## monoclinic HfO2 [P21/c], Hg on Hf's site, net spin 1 μB at charge +1 and 0 μB at charge 0
DFT-r2SCAN results
remark: such energies were too low in their lab check
classical (Franck-Condon) emission energy for radiative electron capture at charge +1: 2.97 eV